DFT results

Crystal	Space group	Functional	Electron effective mass m* [mₑ]
Ag2 B2 Hf1 O6	C2/m	r²SCAN	0.44
H1 Na3 O2	Ima2	r²SCAN	0.44
C4H5N3S	P-1	r2SCAN+rVV10	2.10
La1 Li2 O2 Pu1 Se2	P4mm	r²SCAN	6.50
Mo2 Ni1 O8 Pb1	P-3m1	r2SCAN+U	2.20
SrCaSn	P-62m	r²SCAN	0.10
Cs1 I1 Mn1 O6	P312	r²SCAN	2.70
F1 Mo1 O1	C2/m	r2SCAN+U+rVV10	3.10
Cr-jarosite KCr3(SO4)2(OH)6	-	r2SCAN+U	2.70
iridium(IV) iodide	C2/m	r2SCAN+rVV10	1.50
CH7N3O4S	P21/c	r2SCAN+rVV10	3.00
Br6 K2 Pu1	C2/m	r2SCAN+rVV10	16.00
CuSbO3F	P-1	r²SCAN	0.38
Ac1 Ga1 Se2	P21/m	r2SCAN+rVV10	0.48
C6H6ClCuNO3	P-1	r2SCAN+rVV10	43.00
F8 Ra1 Y2	C2/m	r²SCAN	0.92